First-principles data

Q: What does PET-MAD-S 1.6+D3(BJ) (machine-learned potential) give for monoclinic Ra<sub>4</sub>SO<sub>3</sub> (space group No. 12)?
A: The bulk modulus is 46 GPa.

Q: What does PET-OMAD-S (machine-learned potential) give for monoclinic NaHTe (space group No. 5)?
A: The bulk modulus is 9 GPa.

Task: estimate the DFT-PBEsol result for rhombohedral La<sub>2</sub>Ru<sub>3</sub>Co (space group No. 166).
Answer: bulk modulus 150 GPa

Task: estimate the PET-OMAD-S (machine-learned potential) result for Ag2ZnSiSe4 (space group I-4).
Answer: bulk modulus 60 GPa

Task: estimate the DFT-PBEsol result for tetragonal BaYSe<sub>2</sub>F (space group No. 123).
Answer: bulk modulus 60 GPa

Q: What does DFT (LDA) give for tetragonal In<sub>3</sub>GaSb<sub>4</sub> (space group No. 115)?
A: The bulk modulus is 48 GPa.

Task: estimate the PET-OMAD-S (machine-learned potential) result for CsCl-type MgTl.
Answer: bulk modulus 38 GPa

Task: estimate the DFT-PBEsol result for cubic RhCu<sub>7</sub> (space group No. 225).
Answer: bulk modulus 182 GPa

Q: What does hybrid DFT (HSE06) give for tetragonal SrSnN (space group No. 129)?
A: The bulk modulus is 67 GPa.

Task: estimate the SevenNet-l3i5 (machine-learned potential) result for BaMn2P2O (space group P4/mmm).
Answer: bulk modulus 101 GPa

Q: What does PET-MAD-S 1.6 (machine-learned potential) give for orthorhombic Zn<sub>2</sub>CdSe<sub>2</sub>Te (space group No. 36)?
A: The bulk modulus is 51 GPa.

Q: What does optPBE-vdW give for BaRhSbO6 (space group P312)?
A: The bulk modulus is 86 GPa.

Task: estimate the DFT-PBEsol result for hexagonal Re<sub>9</sub>C<sub>2</sub>N (space group No. 189).
Answer: bulk modulus 419 GPa

Q: What does PET-MAD-S 1.6 (machine-learned potential) give for cubic NaPd<sub>2</sub> (space group No. 227)?
A: The bulk modulus is 88 GPa.

Q: What does DFT-PBEsol give for tetragonal BaAgSi<sub>6</sub> (space group No. 123)?
A: The bulk modulus is 77 GPa.

Task: estimate the DFT-PBEsol result for tetragonal HfNiAl<sub>5</sub> (space group No. 123).
Answer: bulk modulus 116 GPa

Q: What does PET-OMat-S (machine-learned potential) give for tetragonal Mg<sub>3</sub>Cd<sub>3</sub>Pt<sub>4</sub>Au<sub>2</sub> (space group No. 139)?
A: The bulk modulus is 113 GPa.

Q: What does SevenNet-0 (machine-learned potential) give for Ti2NbCu (space group Fm-3m)?
A: The bulk modulus is 133 GPa.

Q: What does MACE-MPA-0+D3(BJ) (machine-learned potential) give for cubic NaAg<sub>3</sub>ZrSe<sub>4</sub> (space group No. 215)?
A: The bulk modulus is 38 GPa.

Q: What does DFT-PBEsol give for orthorhombic Mg<sub>4</sub>SeTe<sub>3</sub> (space group No. 65)?
A: The bulk modulus is 53 GPa.

Q: What does DFT-PBEsol give for tetragonal Sc<sub>2</sub>PdAg (space group No. 123)?
A: The bulk modulus is 105 GPa.

Q: What does SevenNet-0 (machine-learned potential) give for cubic SrMgIn<sub>2</sub> (space group No. 225)?
A: The bulk modulus is 34 GPa.

Task: estimate the PET-MAD-S 1.6 (machine-learned potential) result for Sr3VAsO8 (space group R3m).
Answer: bulk modulus 92 GPa

Task: estimate the DFT-PBEsol result for tetragonal LiIn<sub>3</sub>Mn<sub>4</sub>Sn<sub>4</sub> (space group No. 107).
Answer: bulk modulus 48 GPa